Simulation summary

Q: What does BEEF-vdW give for a Li atom occupying a Ga lattice site (Li_Ga) in wolframite-type GaO₄Ta (on 1 of 4 sublattice sites)?
A: The net spin moment of the cell is 2 μB and the largest spin moment on one atom is 0.277 μB.

Task: estimate the HSE06 result for P substituting for Se in Al2TeSe4 in I4/m (1 in 16).
Answer: computed widest gap near the Fermi level 1.481 eV, computed gap between filled and empty levels 0.148 eV, net spin moment of the cell 1 μB and largest spin moment on one atom 0.464 μB

Q: What does r²SCAN give for a Li atom occupying a Si lattice site (Li_Si) in tetragonal Ni₂Si₂Zr in I4/mmm (on 1 of 10 sublattice sites)?
A: The substitution energy is 2.49 eV.

Q: What does HSE06 give for a (10-10)-oriented slab of BaCa₃Pd (~14 Å thick, indexed on the ordered crystal's axes, outermost Ba replaced by Eu)?
A: The magnetic moment is 0.80 μB/atom.